First-principles data

monoclinic ordered In0.5Al0.25Ga0.25P0.5As0.5 (#3) by r2SCAN0 → energy of mixing from InGaPAs and InAlPAs in the P2221 structure 1.081 meV/atom